Simulation summary

[r2SCAN+rVV10] bare Rh(111), Ti atom (in Cl2Ti; bonded to 2 Cl, and to 4 Rh of the surface) of the adsorbed product of the step TiCl3* → TiCl2* + Cl* (earlier: TiCl4 dissociates at its bond to Cl), coverage 1.01 per nm² (remark: the product may have lower forms): Ti–Cl bond length = 2.32 Å, minimum Ti–Rh bond distance to the substrate = 2.28 Å, largest Ti(adsorbate)–Rh(surface) bond distance = 2.97 Å, z coordinate relative to the highest non-hydrogen atom of the slab without adsorbate = 1.8 Å